Within harmonic transition-state theory on r2SCAN+rVV10//rev-vdW-DF2, SiH2I(a) → SiHI(a) + H(a) on the Si-terminated (111) face of TiSi2, Strukturbericht C54 (remark: the same calculation in rev-vdW-DF2 missed its lab check on barriers) is found to have a 200 °C forward rate constant, log10(k/s⁻¹) of 9.6, a 300 °C forward rate constant, log10(k/s⁻¹) of 10.2, a 400 °C forward rate constant, log10(k/s⁻¹) of 10.5 and a 300 °C reverse rate constant per site at unit coverages, log10(k/s⁻¹) of 8.2.
Within r2SCAN+rVV10//rev-vdW-DF2, *MoO2NCl + *H → *MoO2N + *HCl over Mo/N-terminated β-phase Mo2N(001) (remark: this method puts whole depositions too far uphill) is found to have a reaction energy with each species adsorbed separately of 1.96 eV.
the gas-phase dissociative ionization e⁻ + PdO → Pd + O⁺ + 2 e⁻ was studied in B2GP-PLYP-D3(BJ)//ωB97X-D3(BJ) (remark: not checked against measurements), where its reaction threshold energy from thermochemistry at 0 K equals 15.70 eV.
Within HISS, a hafnium interstitial (Hf_{i}) in m-HfO2 (net spin 0 μB at charge 0 and 1 μB at charge -1) (remark: a lower electronic state was found; the host also self-traps holes; such values missed their lab check) is found to have a vertical photoluminescence energy for hole capture at charge -1 of 5.16 eV.
Within LAK on r2SCAN geometries, an In atom (neighbours O at 2.04, 2.20, 2.21, 2.35 and 2.43 Å; H at 1.89 Å; nearest metal Zn at 3.18 Å; 1.89 Å from the defect) at an O vacancy holding one H (charge +1; as H on metal; the missing O was bonded to 3 In and 1 Zn; nearest metals Zn at 1.6 Å, In at 2.1 Å, In at 2.6 Å, Zn at 3.0 Å and In at 3.0 Å) in non-crystalline In–Ga–Zn oxide with [In]:[Ga]:[Zn] = 5:1:3 (remark: such values missed their lab check, which had only other elements; a learned potential made the glass) is found to have a quadrupole coupling constant C_Q of ¹¹⁵In of -281 MHz and a quadrupole asymmetry parameter η of 0.68.
Within PBE0-D3(BJ)//ωB97X-D3(BJ), the gas-phase ion-pair formation e⁻ + Ir(acac)(C2H4) → Ir(acac)⁻ + C2H4⁺ + e⁻ (acac: acetylacetonato) (remark: not checked against measurements; a ground state's spin is unsure) is found to have a reaction threshold energy from thermochemistry at 0 K of 12.14 eV.
The reaction [C4H9S]* + RuCp2 → C5H5* + [C4H9S]Ru(C5H5) (RuCp2 = bis(cyclopentadienyl)ruthenium) at a full inhibitor layer of butanethiol (bound by BuSH → C4H9S* + ½ H2; 5.7 per nm²) on bare Ru(0001) (1.57 nm² cell) was studied in optB88-vdW//r2SCAN+rVV10 (remark: not checked against measurements), where its reaction energy between isolated reactants and isolated products equals 2.99 eV.
Within LDA, zinc blende GaN with Mg on 4.17% of the cation sites and Nb on 2.08% of the cation sites (stress-free, one quasi-random Ga45Mg2NbN48 cell) (remark: not checked against measurements) is found to have an a of 4.473 Å.